{"compound": "K2NiF4-type Ba2ZrS4", "method": "HSE06 with spin-orbit coupling where it matters, over all directions", "electron effective mass m* [m₀]": 0.30}
{"compound": "Y5Hg2Te2", "space_group": "Cmce", "method": "r2SCAN+rVV10", "cell volume per atom [A^3/atom]": 27.6}
{"compound": "vacancy-ordered double perovskite cesium hexachlorotungstate(IV)", "method": "hybrid DFT (HSE06)", "computed lowest direct bandgap [eV]": 1.49}
{"compound": "Ni4Be3Si", "space_group": "No. 166", "method": "DFT (r2SCAN)", "density [g/cc]": 6.49, "decomposition energy (negative if stable) [meV per atom]": 8, "cohesive energy Ec [eV per atom]": 4.82, "electronic DOS g(EF) [per eV per atom]": 0.52}